C₂H₅ adsorbed on Ru(0001) precovered with 2,4-dimethylpentadienyl at 1.3 per nm², 1.59 nm² cell, dmpd: 2,4-dimethylpentadienyl | RPBE//rev-vdW-DF2 (remark: the same calculation in rev-vdW-DF2 missed its lab check on clean surfaces; the clean surface's cell may differ in width) | ΔE_ads relative to the clean surface (positive = weaker adsorption) 0.22 eV
amorphous InGaZnO_x (In/Ga/Zn molar ratio 1/3/6), O atom (bonded to 1 In and 3 Zn at 1.92 to 2.11 Å), non-defective cell, melt-quench realization 5 | r2SCAN with semicore states (remark: such values missed their lab check; a learned potential made the glass) | ¹⁷O quadrupole coupling constant (C_Q) -2.87 MHz
zinc blende AlAs (space group F4̄3m, #216), C–Te complex (C_As–Te_As), charge 0, atom: C with 4 Al at 1.99 to 2.02 Å, part of the defect | r2SCAN ΔSCF (remark: such values missed their lab check; one k-point can split like atoms by about 0.3 eV) | C 1s BE shift referenced to the carbon-on-arsenic defect with charge -1 0.36 eV | initial-state term of ΔEB(C 1s) (reference: C on the As site, defect charge -1) 0.36 eV | final-state contribution to the C 1s core-level shift relative to C on the As site in charge state -1 0.00 eV
hydroxylated α-Al2O3(0001), with 15.3 bridging OH per nm², band of the bend of CH bonded to two C and Ru (mixed with the C-C stretch of CH bonded to two C and Ru; the 3rd highest in wavenumber of 5 such; 2 modes per cell) at the reacting site after the step O-H* + RuCp2 → O-Ru(C5H5)* + CpH, 1.4 nm² cell | PBEsol (remark: not checked against measurements; the product may have lower forms; rough, from few k-points) | absolute IR intensity A per cell (E ∥ surface, both directions summed) 41 km/mol
bare monoclinic HfO2(001), O atom (bonded to H and C, and to Hf of the surface; donating an H bond to O) of intact adsorbed hexafluoroacetylacetone (enol), coverage 0.95 per nm² | HSE06 ΔSCF on r2SCAN+rVV10 geometries (remark: not checked against measurements; the surface is metastable, as it has a lower form; at best metastable, as a reacted form is lower; a bond of the surface opens) | core-level O 1s binding-energy shift relative to O bonded to H and C in gaseous Hhfac -1.91 eV
Al2O3 on Al0.25Ga0.75N(0001), Al atom (bonded to 4 O at 1.75 to 1.84 Å; 2.2 Å from the defect's centre; 4.1 Å into the amorphous Al2O3 from the interface at the Ga face (0001) of Al0.25Ga0.75N) at an O vacancy (charge +2; 3.6 Å into the amorphous Al2O3 from the interface at the Ga face (0001) of Al0.25Ga0.75N) in a stack | r2SCAN ΔSCF on HSE06 geometries (remark: atoms' shifts narrowly missed their lab check; one small model of the interface; the glass has partly ordered; includes a wider rearrangement of the stack; the frozen core made Al's shifts 12% off in test molecules) | change in the same atom's Al 2p binding energy on introducing the defect 1.29 eV
reaction of PO(OH)₂-OPO(OH)₂ (phosphosilicate glass model cluster) with HF in water to break the P–O bond, 3 additional explicit H₂O, etchant at 1 mol L⁻¹, alternative pathway (associative) rather than the lowest found | ωB97M-V/C-PCM//B3LYP-D4 (remark: this method missed its lab check; rough, as a constrained structure stands in for a saddle) | Gibbs energy of activation at 25 °C taken as the largest increase from the reactants or any preceding minimum 91.3 kJ mol⁻¹
an extra H atom in amorphous W2C, in one cell, at the highest saddle of the easiest endless path, with nearby atoms W 1.75, W 1.84, W 2.12 Å away | r²SCAN (remark: a learned potential made the glass) | H imaginary frequency, lowest of 3 modes, frozen-host approximation 780 cm-1 | H vibrational frequency (host atoms fixed, middle of three modes) 1209 cm-1 | highest of the three H vibrational frequencies with host atoms fixed 1866 cm-1